crystal	symmetry	theory	result
BiIn2GaI6	R3	r2SCAN+rVV10	magnitude of the Ga quadrupole coupling constant 1.47 MHz; frequency of the uppermost Ga NQR line 0.737 MHz
ScCrO4	C2221	r2SCAN+U	magnitude of the Cr quadrupole coupling constant 27.7 MHz; frequency of the uppermost Cr NQR line 14.3 MHz
Ac(OH)S	P3m1	r²SCAN	magnitude of the S quadrupole coupling constant 1.64 MHz; frequency of the uppermost S NQR line 0.822 MHz
Sn2(PO4)Cl	Ama2	r²SCAN	magnitude of the Cl quadrupole coupling constant 4.91 MHz; frequency of the uppermost Cl NQR line 2.72 MHz
SrAu4Ge2	C2/m	r²SCAN	magnitude of the Ge quadrupole coupling constant 30.2 MHz; frequency of the uppermost Ge NQR line 5.00 MHz
Ag3ZrBr2Cl6	C2/m	r2SCAN+rVV10	magnitude of the Br quadrupole coupling constant 219 MHz; frequency of the uppermost Br NQR line 122 MHz
BaLaIr4Ge4	P4/mmm	r²SCAN	magnitude of the La quadrupole coupling constant 51.5 MHz; frequency of the uppermost La NQR line 11.0 MHz
Sr2BiInTe5	Cmc2_1	r2SCAN+rVV10	magnitude of the In quadrupole coupling constant 130 MHz; frequency of the uppermost In NQR line 20.3 MHz
Ti4AlSb	C2/m	r²SCAN	magnitude of the Sb quadrupole coupling constant 143 MHz; frequency of the uppermost Sb NQR line 40.7 MHz
CsBa(BH4)3	P2_12_12	r²SCAN	magnitude of the Ba quadrupole coupling constant 9.92 MHz; frequency of the uppermost Ba NQR line 5.43 MHz
NbRuRhPd	Pmmm	r²SCAN	magnitude of the Pd quadrupole coupling constant 34.5 MHz; frequency of the uppermost Pd NQR line 9.65 MHz
CsCuHgF6	Imma	r²SCAN	magnitude of the Cu quadrupole coupling constant 30.8 MHz; frequency of the uppermost Cu NQR line 15.4 MHz